crystal; space group; case; functional; remark; result; lab value
InPd; Pm-3m, no. 221; scandium replacing indium, 1/16 substitution; AM05; -; density of states within about 0.4 eV of the Fermi level 0.385 states/eV per atom; -
alpha-TcCl3; -; tellurium replacing chlorine (site 2 of 3), 1/18 substitution; r²SCAN+rVV10; -; "net spin moment of the cell 1 μB; largest spin moment on one atom 1.033 μB"; -
Pb4SrSe5(010) surface; Immm, no. 71; 9.2 Å thick; DFT-HSE06; -; electron affinity 3.2 eV; -
Zn2HgSe3; P3m1, no. 156; iron replacing zinc (site 4 of 4), 1/12 substitution; DFT-r2SCAN; -; "lattice constant a 4.099 Å; lattice constant c 20.54 Å; mean distance from the doped site to its 4 nearest neighbours 2.462 Å; change in volume per atom 0.120 %"; -
chloromagnesite (MgCl2); -; ultrathin sheet, 4 layers thick; GW (G0W0 from r²SCAN); -; computed band gap 9.0 eV; bulk MgCl2 (R-3m): band gap = 9.2 eV
ordered InP0.5As0.25Sb0.25(11-20) surface; P3m1, no. 156; 4.3 Å thick; HISS; -; computed band gap 2.6 eV; -
BiZr6Sb; Pm-3, no. 200; -; DFT-r2SCAN; -; density of states within about 0.4 eV of the Fermi level 1.243 states/eV per atom; -
ZnK2Po2; Ibam, no. 72; -; DFT-HSE06; -; "computed widest gap near the Fermi level 1.970 eV; computed gap between filled and empty levels 1.970 eV"; -
Mn3Cu4Ge2; P-62m; (10-10) surface, 12.0 Å film; HISS; -; net moment 1.4 μB/atom; -
Sn2HfSiO8; I-4m2, no. 119; neutral tin monovacancy (8-fold site), pure-element reservoirs, 48-atom supercell; DFT-r2SCAN; -; defect formation energy 11.9 eV; -
Mg8Pd2Sn3; Cmmm; (100) surface, 13.0 Å film; r²SCAN+rVV10; doubtful; density of states within about 0.2 eV of the Fermi level 0.317 states/eV per atom; -
SnAg4Sb(110) surface; P4/mmm, no. 123; 10.5 Å thick; DFT-HSE06; -; density of states within about 0.2 eV of the Fermi level 0.209 states/eV per atom; -
LaFe; P63/mmc; neutral Fe vacancy (site 1 of 2), 32-atom cell, Fe-rich; DFT-PBEsol; -; defect formation energy 1.2 eV; -
CrP4(001) surface; C2/c, no. 15; 7.9 Å thick; vdW-DF2; doubtful; work function 5.4 eV; -
Co2GaGe2; P-3m1; (0001) surface, 9.4 Å film; MACE-MPA-0 (machine-learned potential); -; surface energy 1.0 J/m2; -
L12 Ni3Mn(311) surface; Pm-3m, no. 221; 4.2 Å thick; vdW-DF; -; "density of states within about 0.2 eV of the Fermi level 1.162 states/eV per atom; spin polarisation near the Fermi level -35.32 %; largest spin moment on one atom 3.880 μB"; -
MgLaPt; P4/nmm; Ir substituting for Pt, 1 in 8; DFT-r2SCAN; -; density of states within about 0.4 eV of the Fermi level 0.626 states/eV per atom; -
GaMnLa3S7; P63, no. 173; -; DFT-HSE06; not the ground state; "shear modulus (Hill average) 29.16 GPa; Young's modulus (Hill average) 74.51 GPa; elastic constant C11 106.8 GPa; elastic constant C12 35.06 GPa; elastic constant C13 44.12 GPa; elastic constant C33 59.73 GPa"; -
Al3Co; Cmcm, no. 63; neutral aluminum monovacancy (13-fold site), cell size N_atoms = 24; r²SCAN+rVV10; doubtful: a missing or small moment may come from starting with too little spin, or none; density of states within about 0.4 eV of the Fermi level 0.375 states/eV per atom; -
gamma-AlTi; P4/mmm, no. 123; scandium replacing aluminum, 1/16 substitution; HSEsol; -; density of states within about 0.4 eV of the Fermi level 0.642 states/eV per atom; -
triclinic WCuO4; -; -; AM05; "not the ground state; doubtful"; computed widest gap near the Fermi level 1.974 eV; band gap = 2.25 eV
ordered K1.5Na0.5FeO4; P-3m1, no. 164; osmium replacing iron, 1/4 substitution; DFT-PBEsol; doubtful: the moment doesn't fit the electron count, so bands are partly filled on this k-mesh; "net spin moment of the cell 7.352 μB; largest spin moment on one atom 1.195 μB"; -
CdMn2Br6; -; S substituting for Br in a sheet, 1 in 24; GAM; -; electron affinity 6.0 eV; -
alpha-V2O5; -; arsenic replacing vanadium, 6.25% As-doped; DFT-r2SCAN; -; "lattice constant a 3.542 Å; lattice constant b 11.47 Å; lattice constant c 4.372 Å; mean distance from the doped site to its 5 nearest neighbours 1.795 Å; change in volume per atom -0.406 %"; -